Calculated properties

When Ta4N5 (001) (I4/m)/W (100) (Im-3m) is calculated with r2SCAN+rVV10, the work of separation is 6.21 J/m², the shortest film–substrate distance is 2.03 Å and the work function of Ta4N5 minus that of W is -1.46 eV.
We ran r2SCAN+rVV10 on W (100) (Pm-3n)/LaPb3 (100) (Pm-3m) and found that its work of separation is 3.13 J/m², its shortest film–substrate distance is 2.93 Å and its work function of W minus that of LaPb3 is 1.86 eV.
We ran r2SCAN+rVV10 on SrCaGe (001) (Pnma)/Dy2O2Te (102) (I4/mmm) and found that its work of separation is 0.865 J/m², its shortest film–substrate distance is 2.47 Å and its interface dipole potential step ΔV is 0.195 eV.
When Sc2O2S (0001) (P63/mmc)/FeAs2 (001) (Pnnm) is calculated with r2SCAN+rVV10, the work of separation is 0.765 J/m², the shortest film–substrate distance is 2.05 Å and the interface dipole potential step ΔV is -0.631 eV.
We ran r2SCAN+rVV10 on Li (110) (Im-3m)/Ta (110) (Im-3m) and found that its work of separation is 2.02 J/m², its shortest film–substrate distance is 2.84 Å and its work function of Li minus that of Ta is -1.74 eV.
We ran r2SCAN+rVV10 on Co2AlSi2 (0001) (P-3m1)/Ti (0001) (P63/mmc) and found that its work of separation is 4.33 J/m², its shortest film–substrate distance is 2.47 Å and its work function of Co2AlSi2 minus that of Ti is 0.406 eV.
When AuZn (111) (Pm-3m)/InS (010) (Pnnm) is calculated with r2SCAN+rVV10 (remark: this method failed a lab check: work of separation), the work of separation is 1.12 J/m².
We ran r2SCAN+rVV10 on Im-3m Li(110) on Pm-3m TmAu(110), fit 2 and found that its work of separation is 1.55 J/m², its shortest film–substrate distance is 2.65 Å and its work function of Li minus that of TmAu is -0.401 eV.
We ran r2SCAN+rVV10 on Fd-3m Ca2Ta2O7(110) on R3m GeTe(11-20) and found that its work of separation is 0.429 J/m², its shortest film–substrate distance is 1.90 Å and its interface dipole potential step ΔV is -0.681 eV.
When SrMg (110) (Pm-3m)/TiO2 (101) (I41/amd) is calculated with r2SCAN+rVV10 (remark: this method failed a lab check: work of separation), the work of separation is 1.89 J/m².
When CaSe (100) (Fm-3m)/BiOF (001) (P4/nmm) is calculated with r2SCAN+rVV10, the work of separation is 0.602 J/m², the shortest film–substrate distance is 2.36 Å and the interface dipole potential step ΔV is 0.529 eV.
We ran r2SCAN+rVV10 on Fm-3m CaS(100) on I4/mmm Ca2ZnN2(001) and found that its work of separation is 0.514 J/m², its shortest film–substrate distance is 2.46 Å and its interface dipole potential step ΔV is 0.603 eV.
We ran r2SCAN+rVV10 on PbS (110) (Fm-3m)/ZnGeAs2 (101) (I-42d) and found that its work of separation is 0.658 J/m², its shortest film–substrate distance is 2.29 Å and its interface dipole potential step ΔV is -0.460 eV.
We ran r2SCAN+rVV10 on Im-3m W(110) on Pbam Pb3O4(110) (remark: this method failed a lab check: work of separation) and found that its work of separation is 2.75 J/m².
We ran r2SCAN+rVV10 on I4/mcm Hf2Si(001) on Fm-3m Cu(111), fit 2 and found that its work of separation is 3.73 J/m², its shortest film–substrate distance is 2.54 Å and its work function of Hf2Si minus that of Cu is -0.499 eV.
We ran r2SCAN+rVV10 on LaLuO3 (100) (Pnma)/Cu2O (110) (Pn-3m), coincidence cell 2 and found that its work of separation is 1.58 J/m², its shortest film–substrate distance is 1.79 Å and its interface dipole potential step ΔV is -0.956 eV.
When Si3Ge (112) (P-4m2) [diamond structure (110)]/La2O3 (110) (Ia-3) is calculated with r2SCAN+rVV10, the work of separation is 1.94 J/m², the shortest film–substrate distance is 1.69 Å and the interface dipole potential step ΔV is 3.53 eV.
We ran r2SCAN+rVV10 on Cmcm TaB(111) on Ia-3 Gd2O3(110) (remark: this method failed a lab check: work of separation) and found that its work of separation is 1.99 J/m².
We ran r2SCAN+rVV10 on SrGa2Te4 (010) (Cccm)/GaGeTe (0001) (R-3m) and found that its work of separation is 0.251 J/m², its shortest film–substrate distance is 3.50 Å and its interface dipole potential step ΔV is 0.0163 eV.
When CoSi (100) (P213)/ZnCl2 (010) (Pna21) is calculated with r2SCAN+rVV10 (remark: this method failed a lab check: work of separation), the work of separation is 0.993 J/m².
When R-3m CaGa2As2(10-14) on R-3c Al2O3(0001) is calculated with r2SCAN+rVV10, the work of separation is 1.33 J/m², the shortest film–substrate distance is 2.31 Å and the interface dipole potential step ΔV is 1.11 eV.
When LiGa (110) (Fd-3m)/Sc2Te3 (001) (Fddd) is calculated with r2SCAN+rVV10 (remark: this method failed a lab check: work of separation), the work of separation is 0.856 J/m².
When RbSmSe2 (10-14) (R-3m)/MoTe2 (0001) (P63/mmc) is calculated with r2SCAN+rVV10, the work of separation is 0.320 J/m², the shortest film–substrate distance is 3.71 Å and the interface dipole potential step ΔV is -0.267 eV.
We ran r2SCAN+rVV10 on Nd2S3 (100) (Pnma)/Na2O (110) (Fm-3m) and found that its work of separation is 1.21 J/m², its shortest film–substrate distance is 2.28 Å and its interface dipole potential step ΔV is 2.72 eV.